We ran RPBE//rev-vdW-DF2 on CH_ads + O_ads → OH_ads + C_ads on the (100) surface of iridium and found that its E_a relative to separately adsorbed reactants is 1.51 eV.
We ran DD-RSH-CAM on B-site W in Al₇BN₈ (#8) (ordered alloy) and found that its closest tungsten–nitrogen distance, charge state +3 is 1.86 Å, its W displacement from the ideal lattice site, charge state +3 is 0.12 Å, its closest tungsten–nitrogen distance, charge state +2 is 1.89 Å, its W displacement from the ideal lattice site, charge state +2 is 0.21 Å, its closest tungsten–nitrogen distance, charge state +1 is 1.99 Å and its W displacement from the ideal lattice site, charge state +1 is 0.29 Å.
When an In dangling bond (backed by two As and one O) near the interface of HfO2 on In-terminated InAs(001) (0.2 Å into the InAs from interface 1, the upper cation-terminated (001) face of InAs against HfO2) is calculated with HSE06 (remark: one site in one model), the spin-only total magnetic moment of the supercell, charge state -1 is 0.00 Bohr magnetons, the shortest bond distance from the In atom, to a neighbouring As, charge state -1 is 2.863 Å and the intrinsic atomic orbital (IAO) partial charge of In in charge state -1 is 0.22 e.
When a B–Mg defect pair (B_Si–Mg_Si) in β-trisilicon tetranitride (#176) (charge 0, spin 1/2, about C1 symmetry, nucleus: N with 1 N at 1.44 Å and 3 Si at 1.88 to 2.03 Å, 1.44 Å from the atom with the most spin) is calculated with PBEsol on HSE06 geometries, the isotropic ¹⁴N hfcc is -2.43 MHz, the nitrogen-14 anisotropic hyperfine parameter (A∥ − a)/2 is 3.15 MHz, the ¹⁴N NQCC is 3.55 MHz and the atomic spin population (Voronoi partitioning) is 0.056 electrons.
We ran r²SCAN+rVV10+SOC on an adatom of Si on free-standing monolayer 1T-PtSe2 (remark: the same atoms are lower as another defect; such values missed their lab check) and found that its acceptor ionization energy (0/-1) is 1.06 eV, its trap depth E_c − E_t (0/-1) is 0.34 eV and its ε(0/-1) vs. vacuum is -4.70 eV.
We ran rev-vdW-DF2 on the reaction SiH₃N(CH₃)₂* → SiH₂N(CH₃)₂* + H* on Si-terminated tetragonal MoSi₂(112) precovered with 4.0 N(CH₃)₂ per nm² (cell cross-section 1.24 nm^2) (remark: this method missed its lab check on clean surfaces' barriers; the surface itself rearranges; it binds differently on the clean surface) and found that its coverage-induced shift of the transition-state energy from its clean-surface value, both relative to the gas phase is 1.75 eV.
We ran HISS on W on Hf's site near the interface of amorphous HfO2 on monolayer WSe2 (1.8 Å into the amorphous HfO2 from interface 1, at a site bonded to 5 O, Fermi level at the VBM of monolayer WSe2, against bcc W and hcp Hf) (remark: one site in one model; a hybrid's energy for a metal is a doubtful reference; not checked against measurements) and found that its formation energy for a defect charge of 0 is 5.80 eV.
When a threefold-coordinated Si atom with one dangling bond and three C neighbours, near the interface between Al₂O₃ and 4H-SiC(0001) (0.8 Å into the 4H-SiC from interface 1, the Si face, (0001), of 4H-SiC against Al2O3, total charge 0, reaction: Si-H → H in one of that atom's back bonds) is calculated with r²SCAN + harmonic transition-state theory (remark: one path at one site in one model; only H's modes are counted; no tunnelling; the same calculation in HSE06 missed its lab check), the k_H/k_D for the forward reaction at 125 °C is 1.8, the k_H/k_D for the forward reaction at 400 °C is 1.6, the reverse H/D kinetic isotope effect at 125 °C is 2.2 and the reverse H/D kinetic isotope effect at 400 °C is 1.7.
When the etch step H(g) → H (on the site's own Si), with the surface's Si-Si (the named bond) parted (the first reaction of H• near the Si-Si back bond of (*Si)2SiCl2; once the site has reacted with 1 Cl2) on Si(111) whose top-layer Si atoms each carry one Cl (1.15 nm^2 surface supercell) is calculated with transition-state theory on HSE06-D3(BJ)//r²SCAN+rVV10 with a CCSD(T) cluster correction (remark: this method missed its lab check on barriers; an adsorbed atom starts beneath the surface; another bond may react more easily; includes the strain of a crowded layer; semilocal DFT tends to lower or remove radicals' barriers), the log10 of the reaction rate per free site (s⁻¹) from the gas at 1 Torr and 25 °C is 1.4, the log10 of the reaction rate per free site (s⁻¹) from the gas at 1 Torr and 250 °C is 3.0 and the log10 of the reaction rate per free site (s⁻¹) from the gas at 1 Torr and 600 °C is 4.0.
When the gas-phase dissociative electron attachment e⁻ + WO2Et2 → W(O)Et2 + O⁻ is calculated with CCSD(T)//ωB97X-D3(BJ) (remark: not checked against measurements; a ground state's spin is unsure), the thermodynamic threshold energy at 0 K is 6.26 eV.
We ran harmonic transition-state theory on optB88-vdW//rev-vdW-DF2 on the reaction Hf(NH3)CpCl* → Hf(NH3)(Cp)* + Cl* on Hf/N-terminated HfN(100) (remark: the same calculation in rev-vdW-DF2 missed its lab check on barriers; a lower minimum than the products' lies just after the saddle) and found that its log₁₀(k_−1/s⁻¹), reverse step, per site with θ = 1 for each reacting adsorbate, T = 300 °C is 10.1.
When the reaction BaI* + F* + SiI4(g) → BaI2* + SiFI3(g) at a top Ba atom (originally bonded to 7 F) on (111) surface of BaF₂ (1.48 nm^2 surface supercell) is calculated with rev-vdW-DF2//r²SCAN+rVV10 (remark: not checked against measurements; a state may be metastable), the reaction energy of the ligand's uptake is -0.56 eV.
When Ni(N,N,N',N'-tetramethylethylenediamine)Cl₂* + AlI₃* → Ni(N,N,N',N'-tetramethylethylenediamine)Cl* + AlClI₃* on Al-terminated Ni₂Al₃(101̄1) (tmeda: tetramethylethylenediamine) is calculated with harmonic transition-state theory on RPBE//rev-vdW-DF2 (remark: an adsorbate has partly split; further bonds break past the saddle), the log₁₀(k_−1/s⁻¹), reverse step, per site with θ = 1 for each reacting adsorbate, T = 300 °C is 8.0.
When a Ga atom (bonded to 5 O; 3.67 Å from the defect) at an O vacancy holding one H (charge -1; as H on metal; the missing O was bonded to 3 Ga; nearest metals Ga at 1.5 Å, Ga at 1.7 Å, Ga at 2.1 Å, Zn at 3.6 Å and Ga at 3.6 Å) in amorphous gallium-zinc oxide (2:1 Ga:Zn) is calculated with HSE06 on r²SCAN geometries (remark: such values missed their lab check; a learned potential made the glass; metals trap two of the electrons), the ⁷¹Ga C_Q is -20.6 MHz.
When Sn diffusion by exchange with a vacancy in titanium(III) nitride (#225) (at a N lattice site with a paired N vacancy, rich limits bounded by the pure elements or by spontaneously forming vacancies, no competing compounds included) is calculated with RPBE on r²SCAN geometries (remark: the same calculation in r2SCAN missed its lab check; diffusion in real samples may be far faster), the activation energy of diffusion with equilibrium vacancies, Ti-rich is 2.46 eV and the activation energy of diffusion with equilibrium vacancies, N-rich is 4.23 eV.
We ran LDA on r²SCAN+rVV10 geometries on a polar Pca2_1 ZrO₂(001) slab between the Ti faces of two TiN(111) electrodes shorted together (8 cation planes thick, rock-salt TiN strained to fit the film, abrupt single-domain model, polarization counted from cubic fluorite, with 1/2 N added for each outermost cation at its top interface, polarized away from the top interface) (remark: not checked against measurements; includes any change in the interface's reconstruction) and found that its nitridation energy of the stoichiometric interface (relative to N₂ at 0 K, uncorrected) is -3.81 eV per N added.
We ran B3LYP-D4/C-PCM on the aqueous cleavage of the Si-N bond of SiF2-NH in the ring SiF2NH(SiH2NH)3 (a cluster model of silicon nitride) by HF2⁻ (3 further explicit waters, etchant at 1 mol/L, associative path) (remark: this method missed its lab check; ωB97M-V's Si-N barriers are far below those from measured etch rates) and found that its Gibbs free energy at 25 °C of the upper point relative to the lower point (points taken from the ωB97M-V barrier) is 42.2 kJ mol⁻¹.
We ran HSE06 ΔSCF on r²SCAN geometries on a N–N defect pair (N_O–N_O) in rhombohedral lanthanum aluminium oxide (#167) (charge 0, atom: N with 1 N at 1.67 Å, 1 Al at 1.86 Å and 4 La at 2.35 to 3.25 Å, part of the defect) (remark: such values missed their lab check) and found that its N 1s BE shift referenced to the nitrogen-on-oxygen defect with charge -1 is 2.06 eV.
When an O atom (bonded to 3 In and 1 Zn; 3.03 Å from the defect) at an O vacancy (charge +2; the missing O was bonded to 2 In and 2 Zn; nearest metals Zn at 2.1 Å, In at 2.3 Å, Zn at 2.5 Å, In at 3.0 Å and In at 3.6 Å) in amorphous In-Zn oxide (In:Zn = 1:1) is calculated with r2SCAN (remark: such values missed their lab check; a learned potential made the glass; includes a lasting rearrangement of the glass), the ¹⁷O quadrupole coupling constant (C_Q) is 2.04 MHz and the quadrupolar asymmetry is 0.47.
When an isolated Nb adatom on the clean p(2×2) buckled-dimer Ge(100) surface (adsorbed without reacting with the surface) is calculated with HSE06+D3(BJ)//r²SCAN+rVV10 (remark: the same calculation in r2SCAN+rVV10 missed its lab check; may include a change of the surface itself), the binding energy relative to the free atom (positive = bound) is 5.53 eV.
We ran CCSD(T)//ωB97X-D3(BJ) on the gas-phase dissociative ionization e⁻ + Co(EtCp)H → CoH⁺ + EtCp + 2 e⁻ (remark: not checked against measurements) and found that its thermodynamic threshold energy at 0 K is 11.56 eV.
We ran HSE06 on a vacant O site with 2 N occupying 2 adjacent O sites, near the amorphous Al₂O₃/amorphous InGa₃Zn₂O₈ interface (0.7 Å into the a-Al₂O₃ from interface 1) (remark: one site in one model; the defect moves or rebonds away from this site) and found that its spin-only total magnetic moment of the supercell, charge state +6 is 0.00 Bohr magnetons.
We ran r²SCAN molecular dynamics on one impact of a neutral 25 eV Xe atom on W(110) without adsorbates (normal incidence, aimed 0.1 Å from the topmost W atom, impact parameters 0.10 Å to top-layer W and 1.48 Å to W lying 2.1 Å below the top, slab temperature 0 K) (remark: one trajectory, not a mean) and found that its maximum depth d_max of Xe below the topmost host atom (negative above it) is -1.62 Å, its closest approach d_min of the incident particle to any W atom is 1.82 Å and its highest recoil energy among the slab's tungsten atoms is 16.95 eV.
We ran r2SCAN on zinc blende Al0.75Sc0.25N with Mg on 2.08% of the cation sites and Si on 2.08% of the cation sites (stress-free, one quasi-random Al34Sc12SiMgN48 cell) (remark: not checked against measurements) and found that its total energy difference with respect to the wurtzite phase is 101.4 meV per formula unit.